Calculated properties

With rev-vdW-DF2, we obtain for Al(C2H5)2(acac) adsorbed on the Al/Ru-terminated (110) surface of RuAl (acac: acetylacetonate) a longest C-C bond length within the adsorbate of 1.54 Å, a C-O bond length within the adsorbate of 1.41 Å and a Al-O bond length within the adsorbate of 1.88 Å. With rev-vdW-DF2, we obtain for Cu(hfac) adsorbed on Al/Cu-terminated θ-CuAl2(101) (hfac: hexafluoroacetylacetonate) a longest C-C bond length within the adsorbate of 1.53 Å and a longest C-F bond length within the adsorbate of 1.38 Å.